First-principles data

| Formula | Symmetry | System | Functional | Remark | Result |
|---|---|---|---|---|---|
| Ba1 Ge1 In4 Si2 | P4/mmm, no. 123 | cell parameters taken from BaMg4GeSi2 | PBEsol | - | nearest-neighbor distance averaged over all atoms 2.731 Å; average distance from the In site to its 4 nearest neighbors 2.780 Å |
| Ba2 Fe1 O6 Ta1 | Fm-3m, no. 225 | cell parameters taken from Ba2AlTaO6 | r²SCAN | - | nearest-neighbor distance averaged over all atoms 2.148 Å; average distance from the Fe site to its 6 nearest neighbors 2.012 Å |
| Cl2 H1 K1 | I4/mcm, no. 140 | cell parameters taken from KHBr2 | r²SCAN | - | nearest-neighbor distance averaged over all atoms 2.043 Å; average Cl-site bond length (first coordination sphere) 1.567 Å |
| Ge2 S1 Te3 | Cm, no. 8 | cell parameters taken from Si2STe3 | r2SCAN+D3(BJ) | - | nearest-neighbor distance averaged over all atoms 2.415 Å; average Ge-site bond length (first coordination sphere) 2.244 Å |
| Al5P2AsSb2 | R3m | -3% biaxial strain in the (0001) plane, other dimensions held | r²SCAN | - | nearest-neighbor distance averaged over all atoms 2.426 Å; shortest Al nearest-neighbour distance 2.347 Å; first-shell Al bond distance (max.) 2.622 Å |
| Ga3 N8 Sc5 | P4mm, no. 99 | cell parameters taken from Sc5Al3N8 | HSE06 | - | nearest-neighbor distance averaged over all atoms 2.093 Å; average distance from the Ga site to its 6 nearest neighbors 2.153 Å |
| Ag2 Al1 Lu3 | P-3m1, no. 164 | cell parameters taken from Y3Ag2Al | r²SCAN | - | nearest-neighbor distance averaged over all atoms 3.104 Å; average distance from the Lu site to its 14 nearest neighbors 3.351 Å |
| HgBe3S3Se | R3m | +2% uniaxial strain along [11-20], other dimensions held | r²SCAN | - | nearest-neighbor distance averaged over all atoms 2.152 Å; shortest S nearest-neighbour distance 2.063 Å; first-shell S bond distance (max.) 2.241 Å |
| monoclinic Ga2S3 | Cc | at 8 GPa | r²SCAN | doubtful: two programs disagree under PBEsol | nearest-neighbor distance averaged over all atoms 2.209 Å; shortest Ga nearest-neighbour distance 2.171 Å; first-shell Ga bond distance (max.) 2.286 Å |
| Fr2 H3 Rb1 | I4/mmm, no. 139 | (100) plane strained biaxially by -3%, remaining dimensions unchanged | r²SCAN | - | nearest-neighbor distance averaged over all atoms 2.997 Å; shortest Rb nearest-neighbour distance 2.902 Å; first-shell Rb bond distance (max.) 3.137 Å |
| Cr7Ge | Pm-3 | +1% biaxial strain in the (001) plane, other dimensions held | r²SCAN | - | nearest-neighbor distance averaged over all atoms 2.317 Å; shortest Cr nearest-neighbour distance 2.230 Å; first-shell Cr bond distance (max.) 2.802 Å |
| Al1 Ga1 P2 | R-3m, no. 166 | (0001) plane strained biaxially by +3%, remaining dimensions unchanged | PBEsol | - | nearest-neighbor distance averaged over all atoms 2.331 Å; shortest Al nearest-neighbour distance 2.432 Å; first-shell Al bond distance (max.) 2.616 Å |
| Y2Si3 | Fdd2 | on the lattice of Sc2Si3 | r²SCAN | - | nearest-neighbor distance averaged over all atoms 2.547 Å; average distance from the Y site to its 9 nearest neighbors 2.877 Å |
| Ag2 Be1 Ge1 Se1 Te3 | P1, no. 1 | (001) plane strained biaxially by +3%, remaining dimensions unchanged | HSE06 | - | nearest-neighbor distance averaged over all atoms 2.506 Å; shortest Ag nearest-neighbour distance 2.779 Å; first-shell Ag bond distance (max.) 2.905 Å |
| Zn2SiO4-III | - | +3% [001]/[010] shear strain | HSE06 | - | nearest-neighbor distance averaged over all atoms 1.725 Å; shortest O nearest-neighbour distance 1.627 Å; first-shell O bond distance (max.) 1.633 Å |
| In1 O4 Sb1 | I4_1/amd, no. 141 | cell parameters taken from InPO4 | r²SCAN | - | nearest-neighbor distance averaged over all atoms 1.822 Å; average distance from the Sb site to its 4 nearest neighbors 1.786 Å |
| PdSiF6 | R-3m | - | PBEsol | - | nearest-neighbor distance averaged over all atoms 1.770 Å; c 5.503 Å |
| B1 GaN | - | +2% [001] uniaxial strain, lateral dimensions fixed | r²SCAN | - | nearest-neighbor distance averaged over all atoms 2.112 Å; shortest N nearest-neighbour distance 2.112 Å; first-shell N bond distance (max.) 2.155 Å |
| Cu1 Ni1 Si2 Zr1 | I-4m2, no. 119 | +2.4% [100] uniaxial strain, lateral dimensions fixed | r²SCAN | - | nearest-neighbor distance averaged over all atoms 2.422 Å; shortest Si nearest-neighbour distance 2.296 Å; first-shell Si bond distance (max.) 2.326 Å |
| Au2CuSbS4 | I-42m | on the lattice of Ag2CuSbS4 | r²SCAN | - | nearest-neighbor distance averaged over all atoms 2.377 Å; average distance from the Au site to its 4 nearest neighbors 2.509 Å |
| Be1 Se2 Zn1 | P3m1, no. 156 | -4.5% [0001] uniaxial strain, lateral dimensions fixed | r²SCAN | - | nearest-neighbor distance averaged over all atoms 2.253 Å; shortest Se nearest-neighbour distance 2.175 Å; first-shell Se bond distance (max.) 2.375 Å |
| wurtzite-derived Zn2PN3 | - | (010) plane strained biaxially by +2%, remaining dimensions unchanged | r²SCAN | - | nearest-neighbor distance averaged over all atoms 1.771 Å; shortest N nearest-neighbour distance 1.625 Å; first-shell N bond distance (max.) 1.749 Å |
| O5 V2 | C2/m, no. 12 | cell parameters taken from Nb2O5 | PBEsol | - | nearest-neighbor distance averaged over all atoms 1.710 Å; average distance from the V site to its 5 nearest neighbors 1.913 Å |
| Ir1 Mo1 Ni1 Zn1 | I-4m2, no. 119 | cell parameters taken from TaIrNiZn | r²SCAN | - | nearest-neighbor distance averaged over all atoms 2.669 Å; average distance from the Mo site to its 12 nearest neighbors 2.699 Å |
| Ag2 Al2 S1 Se3 | C2, no. 5 | +3.6% [100] uniaxial strain, lateral dimensions fixed | r²SCAN | - | nearest-neighbor distance averaged over all atoms 2.413 Å; shortest S nearest-neighbour distance 2.299 Å; first-shell S bond distance (max.) 2.588 Å |
| Na1 S1 Te1 Y1 | R3m, no. 160 | cell parameters taken from YInSTe | r²SCAN | - | nearest-neighbor distance averaged over all atoms 2.988 Å; average distance from the Na site to its 7 nearest neighbors 3.444 Å |
| Ni1 Pt1 | R-3m, no. 166 | (10-10) plane strained biaxially by +2.25%, remaining dimensions unchanged | r²SCAN | - | nearest-neighbor distance averaged over all atoms 2.669 Å; shortest Ni nearest-neighbour distance 2.669 Å; first-shell Ni bond distance (max.) 2.760 Å |
| Al3 La1 N6 Sc2 | P3m1, no. 156 | cell parameters taken from YSc2Al3N6 | r²SCAN | - | nearest-neighbor distance averaged over all atoms 2.142 Å; average distance from the La site to its 6 nearest neighbors 2.464 Å |
| H1 Na1 Se1 | C2, no. 5 | cell parameters taken from NaHS | PBEsol | - | nearest-neighbor distance averaged over all atoms 1.923 Å; average Se-site bond length (first coordination sphere) 1.488 Å |
| Sc4Mo4Sn3Ge | I4mm | on the lattice of Sc4Nb4Sn3Ge | r²SCAN | - | nearest-neighbor distance averaged over all atoms 2.777 Å; average distance from the Mo site to its 12 nearest neighbors 3.018 Å |
| Y3Mg2Al | P4/mmm | on the lattice of Y3Ag2Al | r²SCAN | - | nearest-neighbor distance averaged over all atoms 3.118 Å; average distance from the Mg site to its 8 nearest neighbors 3.168 Å |
| Ca1 La1 Si4 | I-4m2, no. 119 | cell parameters taken from SrCaSi4 | r²SCAN | - | nearest-neighbor distance averaged over all atoms 2.595 Å; average distance from the La site to its 12 nearest neighbors 3.239 Å |